Computed values

Within rev-vdW-DF2+SOC, CrRh2Sn (I4/mmm) is found to have a calculated energy gap of 0.00 eV. Within DFT-HSE06, F2LaLu3N2Se2 (No. 8) (+1% biaxial strain in (010), no Poisson relaxation) is found to have a calculated energy gap of 2.41 eV. Within DFT-HSE06, Ag2HfPt (No. 139) (lattice parameters set to HfPtPd2 values) is found to have a calculated energy gap of 0.00 eV. AsB4P2Sb (No. 25) (under 5 GPa pressure) was studied in GLLB-SC, where its calculated energy gap equals 0.97 eV.